DFT results

formula & space group & system & method & remark & result \\
\hline
Hf(NEt2)4 adsorbed on dried amorphous SiO2, with strained, exposed Si and 1.4 free OH per nm² & - & undissociated, 0.34 molecules/nm² & rev-vdW-DF2//r2SCAN+rVV10 & the same calculation in r2SCAN+rVV10 missed its lab check; one small patch, and a learned potential made the glass; the surface is metastable, as it has a lower form; at best metastable, as a reacted form is lower in r2SCAN+rVV10 & adsorption energy (negative if bound) -1.33 eV \\
gas-phase dissociative ionization e⁻ + RhCp(C2H4)2 → RhCp(C2H4)⁺ + C2H4 + 2 e⁻ & - & - & PBE0-D3(BJ)//ωB97X-D3(BJ) & not checked against measurements & thermochemical threshold energy at 0 K 8.30 eV \\
the gas-phase dissociation VMe3 → VMe2 + CH3 & - & - & PBE0-D3(BJ)//ωB97X-D3(BJ) & not checked against measurements & bond dissociation energy at 0 K 2.24 eV \\
aqueous [Cr(NH3)(H2O)5]³⁺ & - & octahedral, quartet & ωB97M-V/SMD//B3LYP-D4 with no outer waters & - & intrinsic atomic orbital charge on Cr 1.61 e; intrinsic atomic orbital charge on the ammonia ligand 0.30 e; mean intrinsic atomic orbital charge per water ligand 0.22 e; intrinsic atomic orbital charge on the most positive H 0.457 e; spin population on Cr 2.98 \\
gas-phase reaction CH3N(CH3)CH2C(CH3)O → CH3C(CH2)O + N(CH3)2 & - & - & ωB97M(2)//PBE0-D3(BJ) & not checked against measurements & reaction enthalpy at 298 K 310.1 kJ/mol \\
NiCuSb2 & P-3m1 & - & TASK & not checked against measurements & Fermi surface area summed over both spins 25.9 Å⁻²; mean Fermi velocity 9.66 ×10⁵ m/s; density of states at the Fermi level 0.328 states/(eV atom) \\
vapor-phase elimination of atomic O from WOCl₄ to give WCl₄ & - & - & CCSD(T)//ωB97X-D3(BJ) & not checked against measurements; some of this molecule's thresholds have a large triples correction & bond dissociation energy at 0 K 6.19 eV \\
the reaction SiClN(CH3)2* → SiN(CH3)2* + Cl* on Si-terminated hexagonal MoSi2(10-11) & - & - & rev-vdW-DF2 & this method missed its lab check & activation barrier from the adsorbed reactant 0.56 eV \\
RuF* → Ru* + F* on N-precovered Ru(0001) (5.9 N/nm²) & - & 1.02 nm² of surface per periodic cell & rev-vdW-DF2 & this method puts whole depositions too far uphill & reaction energy (each species adsorbed separately) 0.74 eV \\
gas-phase ion-pair formation e⁻ + AlMe(iPr) → AlMe⁺ + iPr⁻ + e⁻ & - & - & r2SCAN-D4//ωB97X-D3(BJ) & not checked against measurements & thermochemical threshold energy at 0 K 9.47 eV \\
amorphous In-Ga-Zn oxide (In:Ga:Zn = 5:1:3) & - & Zn atom (bonded to 4 O; to 5 O without the defect; 2.51 Å from the defect) at an O vacancy (charge 0; the missing O was bonded to 2 In, 1 Ga and 1 Zn; nearest metals Ga at 1.8 Å, In at 2.1 Å, In at 2.1 Å, Zn at 2.5 Å and Ga at 3.5 Å) & LAK on r2SCAN geometries & such values missed their lab check; a learned potential made the glass & quadrupole coupling C_Q of ⁶⁷Zn 40.4 MHz \\
low-density amorphous structure of InGaZnO₄ at 5.53 grams per cubic centimetre & - & O atom (bonded to 2 Ga and 1 Zn; 2.83 Å from the defect) at an O vacancy holding one H (charge -1; as H on metal; the missing O was bonded to 1 Ga and 2 Zn; nearest metals Zn at 1.8 Å, Zn at 2.5 Å, Ga at 2.7 Å, Zn at 3.4 Å and Ga at 3.8 Å) & DFT (r2SCAN) & such values missed their lab check; a learned potential made the glass; metals trap two of the electrons, and in HSE06 such forms are almost never as stable as charge +1 & quadrupole coupling C_Q of ¹⁷O 4.51 MHz; field-gradient asymmetry η 0.62 \\
gaseous TiI2 & - & - & ωB97M-V//PBE0-D3(BJ) & - & ground-state spin multiplicity 3 \\
hafnon (HfO₄Si) & - & Sb_Hf defect & r2SCAN with HSE06 band edges + a polaron self-interaction correction & may be too deep; a charge may not be stable; the host's gap may be too narrow; this method missed its lab check & transition level above valence band (+1/0) 3.14 eV; transition level below conduction band (+1/0) 4.11 eV; transition level above valence band (0/-1) 3.27 eV; transition level below conduction band (0/-1) 3.98 eV \\
tetragonal Au₂Si₂Y & I4/mmm & cell and coordinates from the r²SCAN meta-GGA & HSE06 + Boltzmann transport with a constant mean free path & the same calculation in r2SCAN missed its lab check & apparent carrier density from the size of the mean Hall coefficient at 295 K 1.66 ×10²² cm⁻³; Hall mobility at 295 K per nm of mean free path 2.09 cm²/(V s) \\
adsorbed SiCl₂CH₃ on Co(0001) & - & - & rev-vdW-DF2 & this method missed its lab check & formation energy (against CH4(g), SiH4(g), HCl(g) and H2(g)) -2.90 eV \\